DFT results

Task: estimate the LDA result for Si substituting for Al in AlBNP (P-6m2) (25% Si).
Answer: computed HOMO-LUMO energy gap ΔEHL 0.000 eV

Task: estimate the PBEsol result for Ag substituting for Zn in ZnSnSb2 (I-42d) (10% Ag).
Answer: computed HOMO-LUMO energy gap ΔEHL 0.000 eV

Q: What does r2SCAN give for a Co-on-Fe substitution in epsilon-iron monosilicide (P2₁3, No. 198) (25% Co) (remark: doubtful: the moment doesn't fit the electron count, so bands are partly filled on this k-mesh)?
A: The computed HOMO-LUMO energy gap ΔEHL is 0.000 eV.

Q: What does r2SCAN+rVV10 give for As substituting for S (site 3 of 5) in Mo4S5Se3 (P3m1) (20% As)?
A: The computed HOMO-LUMO energy gap ΔEHL is 0.000 eV.

Task: estimate the HSE06 result for a Zr-on-Mo substitution in beta-molybdenum disilicide (P6₂22, No. 180) (1 in 9).
Answer: computed HOMO-LUMO energy gap ΔEHL 0.133 eV

Q: What does GFN1-xTB (tight binding) give for neutral H at an interstitial site in Ge₆Si₇Sn (Cm, No. 8) (42-atom cell)?
A: The computed HOMO-LUMO energy gap ΔEHL is 0.000 eV.

Task: estimate the HSE06@PBE result for the neutral Si self-interstitial in GeN₄Si₂ (I4̄2d, No. 122) (28-atom cell).
Answer: computed HOMO-LUMO energy gap ΔEHL 1.505 eV

Task: estimate the PBE result for a Se-on-As substitution (site 5 of 6) in AlAs₆In₅ (Cm, No. 8) (1 in 18).
Answer: computed HOMO-LUMO energy gap ΔEHL 0.000 eV